DFT results

We ran r2SCAN+rVV10//rev-vdW-DF2 on H2 on Mo(110) in the presence of preadsorbed acac (2.3 ligands/nm²) (1.75 nm² cell, acac: acetylacetonate) (remark: the same calculation in rev-vdW-DF2 missed its lab check on clean surfaces; it may split as it lands; the layer has a lower arrangement that the search missed; the clean surface's cell may differ in width) and found that its ΔΔE_ads vs. clean surface (positive = weaker binding) is -0.11 eV. When Rh(C2H4)2(acac) adsorbed on Rh(211) precovered with 1.7 acac per nm² (1.78 nm² cell, acac: acetylacetonate) is calculated with RPBE//rev-vdW-DF2 (remark: the same calculation in rev-vdW-DF2 missed its lab check on clean surfaces; it binds differently on the clean surface), the ΔΔE_ads vs. clean surface (positive = weaker binding) is 1.87 eV. We ran rev-vdW-DF2 on adsorbed CH3CH2OH on Ru(0001) bearing 1.3 preadsorbed 2,4-dimethylpentadienyl (dmpd) groups per nm² (1.59 nm² cell, dmpd: 2,4-dimethylpentadienyl) (remark: this method missed its lab check on clean surfaces; the clean surface's cell may differ in width) and found that its ΔΔE_ads vs. clean surface (positive = weaker binding) is 0.14 eV. When Zn(C2H5)2 on Ir(111) in the presence of preadsorbed acac (3.1 ligands/nm²) (1.61 nm² cell, acac: acetylacetonate) is calculated with RPBE//rev-vdW-DF2 (remark: the same calculation in rev-vdW-DF2 missed its lab check on clean surfaces; it may split as it lands; an adsorbed state may be short-lived; the layer has a lower arrangement that the search missed; the search may have missed a lower arrangement of the layer; the clean surface's cell may differ in width; it binds differently on the clean surface), the ΔΔE_ads vs. clean surface (positive = weaker binding) is 0.27 eV. We ran optB88-vdW//rev-vdW-DF2 on SiH2I2 adsorbed on Co-precovered (5.4 nm⁻²) Si-terminated CoSi2(111) (supercell area of 1.12 nm²) (remark: the same calculation in rev-vdW-DF2 missed its lab check on clean surfaces; an adsorbed state may be short-lived; it may split as it lands; it binds differently on the clean surface) and found that its ΔΔE_ads vs. clean surface (positive = weaker binding) is -2.16 eV.